Within DFT-HSE06, LiCH3S (P2_1/m) is found to have a theoretical least direct gap of 3.71 eV.
GaLiO2 (P-4m2) was studied in the Bethe-Salpeter equation (on r2SCAN's bands), where its binding energy of the lowest singlet exciton by the Bethe-Salpeter equation equals 0.517 eV, its height of the first bright exciton above the lowest singlet equals 0.000 meV, its total oscillator strength of the first bright exciton equals 2.87 per nm³ and its height of the lowest singlet exciton above the lowest triplet equals 106.3 meV.
Within DFT-PBEsol, BiHgK (F-43m) is found to have a phonon-limited resistivity at 300 K along the best direction of 56.50 μΩ cm, a ratio of the highest to the lowest resistivity by direction of 1.00, a phonon-limited resistivity at 77 K by Ziman's formula of 13.18 μΩ cm, a rise of the phonon-limited resistivity with temperature at 300 K of 0.34 % per K, a Drude lifetime of the electrons at 300 K of 22.9 fs and a plasma energy in PBEsol of 1.94 eV.
Within r2SCAN, averaged at 300 K, Ac2BeSnO6 (R-3) is found to have a mean hole mass of 1.49 mₑ.
Ba2Au2GaP (P-6m2) was studied in DFT-r2SCAN, where its theoretical band gap equals 0.00 eV.
CaN (C2/m) was studied in r2SCAN+rVV10, where its largest atomic moment equals 0.25 μB, its magnetisation equals 0.00 T and its lead of parallel spins over the best other order equals -74 meV per magnetic atom.
Cl2GaLiTe (Pmn2_1) was studied in r2SCAN with spin-orbit coupling, where its valley splitting of the valence edge in r2SCAN equals 0.000 meV.
Within DFT-r2SCAN, CsI2O6Tl (R3m) (remark: without LO-TO splitting) is found to have a top optical phonon of 792 cm⁻¹.
CuHfTe3Tl (Cmcm) was studied in r2SCAN+rVV10, where its net moment equals 0.00 μB per atom.
Within r2SCAN, averaged at 300 K, O10Pb2Ta3Tl (Pmm2) is found to have a mean hole mass of 0.77 mₑ.
Within r2SCAN, for the best-conducting or the mean polarisation, MgN2Ta (P6_3/mmc) is found to have an energy of the lowest plasmon for the best-conducting or the mean polarisation of 1.01 eV.
K3NbO8 (I-42m) was studied in r2SCAN+rVV10, where its density equals 3.21 g/cm³, its energy above competing phases equals 98 meV/atom and its cohesive energy equals 4.28 eV/atom.
AlAsF6 (R-3) (gap: G0W0) was studied in the Bethe-Salpeter equation (on r2SCAN's bands), where its binding energy of the lowest singlet exciton by the Bethe-Salpeter equation equals 1.600 eV, its height of the first bright exciton above the lowest singlet equals 0.000 meV, its total oscillator strength of the first bright exciton equals 6.84 per nm³, its best-polarised oscillator strength of the first bright exciton equals 10.3 per nm³ and its height of the lowest singlet exciton above the lowest triplet equals 1722.1 meV.
Ge2PdPtSe2 (P2_1) was studied in r2SCAN+rVV10, where its highest vibration at Γ, with the longitudinal shift equals 253 cm⁻¹.
InLiSb (F-43m) was studied in r2SCAN, from the optical spectrum, where its plasma energy of the free electrons equals 6.97 eV.
Cs2TlBiF6 (Fm-3m) was studied in DFT-r2SCAN, where its electronic permittivity equals 2.74, its lowest optical vibration at Γ equals -71 cm⁻¹ and its highest vibration at Γ, with the longitudinal shift equals 457 cm⁻¹.